At the DFT-HSE06 level, monoclinic Tl2CO3 (thallous carbonate) [C2/m, No. 12] shows a calculated VBM–CBM gap of 4.31 eV.
According to DFT-r2SCAN, hexagonal MoTi2C2Si [P6_3mc, No. 186] has an a-axis length of 3.072 Å and a cell length c of 17.39 Å.
According to r2SCAN-L, Cd substituting for Sn in In6Sn [R-3] (1 in 5) has a density of states within about 0.4 eV of the Fermi energy of 0.513 states/eV per atom.
According to DFT-HSE06, the (010) surface of orthorhombic Zr5CN4 [Immm, No. 71] (9.1 Å film) has a density of states within about 0.2 eV of the Fermi energy of 0.265 states/eV per atom.